(100) cubic HgZn3 surface (Pm-3m) by DFT-r2SCAN -> surface energy 0.2 J/m2
Hg2PoSe (I-42d), (103) surface by r2SCAN+rVV10 -> surface energy 0.3 J/m2